- the Σ3 (55-4)/(-1-18)[1-10] asymmetric tilt grain boundary in bcc W: PBEsol with spin–orbit coupling + Landauer transport (remark: the same calculation in r2SCAN missed its lab check) resistance-area product 1.42 fΩ m², mean reflection coefficient for electrons arriving from the (55-4) grain 52.5 %, mean reflection coefficient for electrons arriving from the (-1-18) grain 54.0 %, Landauer conductance per unit area 0.3744 ×10¹⁵ S/m²
- Σ9 (111)/(-1-15)[1-10] asymmetric tilt grain boundary in CsCl-type IrAl: PBEsol with spin–orbit coupling + Landauer transport (remark: the same calculation in r2SCAN missed its lab check on pure metals' clean boundaries; may not be converged) resistance-area product 13.6 fΩ m², mean reflection coefficient for electrons arriving from the (111) grain 80.7 %, mean reflection coefficient for electrons arriving from the (-1-15) grain 81.1 %, Landauer conductance per unit area 0.05934 ×10¹⁵ S/m²